DFT results

Compound & System & Method & Remark & Result \\
\hline
ZrSe$_{2}$ with a parallel CdCl$_{2}$ layer on top in AbC CaB stacking & sites lettered from the bottom, anions in capitals, strained to a common lattice & optB86b-vdW & not checked against measurements & electrostatic potential difference (vacuum above minus vacuum below) 94.0 mV \\
bilayer of GaSe-type Ga2SSe (Se-Ga-Ga-S from the bottom) on GaS in AbbA CbbC stacking & sites lettered from the bottom, anions in capitals, strained to a common lattice & rev-vdW-DF2 & not checked against measurements & electrostatic potential difference (vacuum above minus vacuum below) -234.5 mV; interlayer shear frequency ω$_{S}$ in the rigid-layer model 14.8 cm-1; layer-breathing phonon frequency with the layers treated as rigid 27.2 cm-1 \\